Within rev-vdW-DF2, Mo(N(CH3)2)(NH3) adsorbed on Mo/N-terminated β-Mo2N(001) (remark: this method missed its lab check) is found to have a formation energy referenced to solid Mo and gas-phase CH4, NH3 and H2 of 0.94 eV.
Within rev-vdW-DF2, cyclo[CH(O)CHCHCHCH] adsorbed on Ir(111) (remark: this method missed its lab check) is found to have a formation energy referenced to gas-phase H2O, CH4 and H2 of 4.54 eV.
Within DD-PBE0, substitutional N on the O site in amorphous In-Ga-O (In:Ga = 1:1) (where the host O had bonds of 1.83 Å to Ga and 2.09 and 2.10 Å to In, Fermi level at the bottom of the conduction band, with respect to 1/2 N2 and 1/2 O2) (remark: a learned potential made the glass; not checked against measurements, and a related check on crystals missed; one site in one model; includes a lasting rearrangement of the glass) is found to have a formation energy in charge state +1 of 7.04 eV.
an interstitial H defect in the near-interface region of a SiO2/4H-SiC(1-100) stack (1.8 Å into the amorphous SiO2 from interface 1, bonded to 1 O at charge +1, bonded to 1 O at charge -1, Fermi level at the VBM of 4H-SiC, against H2 molecules) was studied in HISS (remark: one site in one model; the H stays a proton, with its electrons on the stack's own atoms; not checked against measurements), where its defect formation energy in charge state 0 equals 0.54 eV and its defect formation energy in charge state -1 equals 2.61 eV.
Within optB88-vdW//rev-vdW-DF2, CH2C(O)CHC(C)O* on Ru(10-11) (remark: the same calculation in rev-vdW-DF2 missed its lab check) is found to have a formation energy referenced to gas-phase CH4, H2O and H2 of 4.40 eV.
Cu(CH3N(CH3)CH2C(CH3)O)/Cu(111) was studied in RPBE//rev-vdW-DF2 (remark: the same calculation in rev-vdW-DF2 missed its lab check), where its formation energy E_f with respect to solid copper and gaseous CH4, H2O, NH3 and H2 equals 6.64 eV.
Within DFT-r2SCAN, Cl on O's site in amorphous In-Ga-Zn oxide (In:Ga:Zn = 3:1:1) (at an O site originally bonded to Ga at 1.87 Å, In at 2.18 Å, In at 2.25 Å, In at 2.30 Å, Fermi level at the conduction band minimum, against ½Cl2 and ½O2) (remark: a learned potential made the glass; not checked against measurements; one site in one model) is found to have a formation energy in charge state +1 of 2.34 eV.
Within RPBE//rev-vdW-DF2, RuCl(CO) on the Ru/Si-terminated CsCl-type RuSi(110) surface (remark: the same calculation in rev-vdW-DF2 missed its lab check) is found to have a formation energy E_f with respect to solid ruthenium and gaseous CH4, H2O, HCl and H2 of 1.59 eV.
Within optB88-vdW//rev-vdW-DF2, atomic B adsorbed on Mo(110) (remark: the same calculation in rev-vdW-DF2 missed its lab check) is found to have a formation energy relative to BH3(g) and H2(g) of -0.84 eV.
substitutional F on the O site in amorphous In-Zn-O (In:Zn = 1:3) (O site with initial bond lengths O–In 2.08, 2.11, 2.35 Å and O–Zn 2.15 Å, Fermi level at the CBM, chemical potentials from ½F2 and ½O2) was studied in DFT-r2SCAN (remark: a learned potential made the glass; not checked against measurements; one site in one model; in a larger cell the conduction band may take its electrons), where its formation energy in charge state -1 equals 2.26 eV.
adsorbed C2H5 on Hf/N-terminated HfN(100) was studied in RPBE//rev-vdW-DF2 (remark: the same calculation in rev-vdW-DF2 missed its lab check; the program warned about an electronic state), where its formation energy relative to CH4(g) and H2(g) equals 1.23 eV.
Within HSE06 (relaxed in HSE06), O_i in a-In-Ga-O (In:Ga = 1:5) (at a site where it rests at charge 0 as a peroxide ion, with O bonded to Ga at 1.95 Å, Ga at 1.98 Å, and O bonded to Ga at 1.92 Å, In at 2.58 Å, Fermi level at the conduction band minimum, against ½O2) (remark: a learned potential made the glass; not checked against measurements, and a related check on crystals missed; one site in one model) is found to have a formation energy in charge state 0 of 1.21 eV, a formation energy in charge state -1 of -0.20 eV and a formation energy in charge state -2 of -1.98 eV.